DFT results

formula, case, method, orbital energy of the HOMO [eV], LUMO level (possibly a diffuse orbital) [eV], implicit-solvent free energy of solvation [kJ mol⁻¹], dipole moment relative to the centre of mass [D]
aqueous-phase C₄H₃O₄⁻, "singlet, protonated at carboxyl O; ligand, in any protonation state: maleate", ωB97M-V/SMD//B3LYP-D4 with no outer waters, -9.449, 0.704, -312.0, 12.01